When the decomposition of adsorbed Ir(Me-amd)(CO)₂ into Ir(CH₃NC(CH₃)NCH₂)(CO)₂* plus H* on iridium ((111) facet) preloaded with 5.6 CO per square nanometre (1.61 nm² cell, Me-amd: N,N'-dimethylacetamidinate) is calculated with optB88-vdW//rev-vdW-DF2 (remark: the same calculation in rev-vdW-DF2 missed its lab check on clean surfaces' barriers; it binds differently on the clean surface), the transition-state energy relative to that on the clean surface, both referenced to the gas phase is 1.25 eV. When the HCl* to Cl* + H* step over Si-terminated Mo₃Si(110) pre-covered by C at 8.9 per nm² (surface cell area 1.35 nm²) is calculated with RPBE//rev-vdW-DF2 (remark: the surface itself rearranges; may include a further rebuilding of the surface; the clean surface's value is doubtful), the transition-state energy relative to that on the clean surface, both referenced to the gas phase is 0.35 eV. We ran optB88-vdW//rev-vdW-DF2 on the reaction N2O* → N2* + O* on Ru(0001) precovered with 0.6 cymene per nm² (1.59 nm² cell, cymene: p-cymene) (remark: the same calculation in rev-vdW-DF2 missed its lab check on clean surfaces' barriers; the clean surface's value is doubtful; the clean surface's cell may differ in width) and found that its transition-state energy relative to that on the clean surface, both referenced to the gas phase is -0.05 eV. We ran RPBE//rev-vdW-DF2 on the elementary step Rh(acac)3* → Rh(CH₃C(O)CHC(CH₂)O)(acac)2* + H* on Rh(111) with 15.9 Zn nm⁻² preadsorbed (1.57 nm² cell, acac: acetylacetonate) (remark: it binds differently on the clean surface) and found that its transition-state energy relative to that on the clean surface, both referenced to the gas phase is 1.49 eV. When the reaction Al(CH3)2Cl* → Al(CH3)Cl* + CH3* on Al/Ir-terminated IrAl(110) precovered with 9.8 F per nm² (1.02 nm² cell) is calculated with RPBE//rev-vdW-DF2 (remark: the layer has a lower arrangement that the search missed; the barrier may be too high, as the path starts above the reactants' lowest state; the saddle has no imaginary mode on a rigid slab; the surface itself rearranges; the layer rearranges into a higher form than its reference, and a lower one may exist; the search may have missed a lower arrangement of the layer; may include a further rebuilding of the surface; an earlier saddle may be higher; the clean surface's value is doubtful; further bonds break past the saddle), the transition-state energy relative to that on the clean surface, both referenced to the gas phase is 0.31 eV. We ran RPBE//rev-vdW-DF2 on the reaction Mo((CH₃)₃CN)2(N(CH₃)₂)2* → Mo((CH₃)₃CN)2(CH₃NCH₂)(N(CH₃)₂)* + H* on Mo(110) precovered with 5.7 CH₃ per nm² (surface cell area 1.75 nm²) (remark: getting through the layer probably has a higher barrier; it binds differently on the clean surface) and found that its transition-state energy relative to that on the clean surface, both referenced to the gas phase is 5.39 eV. We ran RPBE//rev-vdW-DF2 on the reaction Si₂H₆* → 2 SiH₃* on Si-terminated tetragonal MoSi₂(112) precovered with 16.9 F per nm² (surface cell area 1.24 nm²) (remark: the layer has a lower arrangement that the search missed; the surface itself rearranges; the layer rearranges into a higher form than its reference, and a lower one may exist; may include a further rebuilding of the surface; only an estimate, as no saddle converged; it binds differently on the clean surface) and found that its transition-state energy relative to that on the clean surface, both referenced to the gas phase is 3.35 eV. When Cl loss from SiH₃Cl* to give SiH₃* and Cl* on the Si-terminated (101̄2) facet of NbSi₂ already carrying 5.2 I adatoms per nm² (surface cell area 1.53 nm²) is calculated with r²SCAN+rVV10//rev-vdW-DF2 (remark: the same calculation in rev-vdW-DF2 missed its lab check on clean surfaces' barriers; the saddle has no imaginary mode on a rigid slab; the surface itself rearranges; the layer rearranges into a higher form than its reference, and a lower one may exist; it binds differently on the clean surface), the transition-state energy relative to that on the clean surface, both referenced to the gas phase is 0.65 eV. We ran rev-vdW-DF2 on the reaction Si2Cl6* → SiCl2SiCl3* + Cl* on Co/Si-terminated CoSi(100) precovered with 1.9 (Cp) per nm² (1.56 nm² cell) (remark: this method missed its lab check on clean surfaces' barriers; the clean surface's value is doubtful; the clean surface's cell may differ in width) and found that its transition-state energy relative to that on the clean surface, both referenced to the gas phase is -0.22 eV. When the reaction SiH2I2* → SiHI2* + H* on Si-terminated CoSi2(111) precovered with 1.8 PF3 per nm² (1.12 nm² cell) is calculated with RPBE//rev-vdW-DF2 (remark: the clean surface's value is doubtful), the transition-state energy relative to that on the clean surface, both referenced to the gas phase is 0.39 eV. When SiH₂I₂* dissociation to SiH₂I* and I* on N(CH₃)₂-precovered (3.7 nm⁻²), Si-terminated C54-TiSi₂(111) (surface cell area 1.36 nm²) is calculated with optB88-vdW//rev-vdW-DF2 (remark: the same calculation in rev-vdW-DF2 missed its lab check on clean surfaces' barriers; the layer rearranges into a higher form than its reference, and a lower one may exist; the clean surface was searched harder than the layer; it binds differently on the clean surface), the transition-state energy relative to that on the clean surface, both referenced to the gas phase is 0.24 eV. We ran RPBE//rev-vdW-DF2 on the reaction Al(C2H5)3* → Al(C2H5)2* + C2H5* on Al-terminated RuAl(100) precovered with 5.6 Cl per nm² (1.07 nm² cell) (remark: the search may have missed a lower arrangement of the layer; it binds differently on the clean surface) and found that its transition-state energy relative to that on the clean surface, both referenced to the gas phase is -0.32 eV. When the reaction Ni(dmap)2* → Ni(CH3N(CH3)CH2C(CH3)O)(dmap)* + H* on Ni/Si-terminated NiSi(111) precovered with 3.9 I per nm² (1.54 nm² cell, dmap: 1-dimethylamino-2-propoxide) is calculated with optB88-vdW//rev-vdW-DF2 (remark: the same calculation in rev-vdW-DF2 missed its lab check on clean surfaces' barriers; the saddle has no imaginary mode on a rigid slab; the clean surface was searched harder than the layer), the transition-state energy relative to that on the clean surface, both referenced to the gas phase is 1.09 eV.